First-principles data

* rhombohedral C1 N1 Nb2 in R-3m: DFT (PBEsol) electronic density of states near the Fermi level (within about 0.4 eV) 0.327 states/eV per atom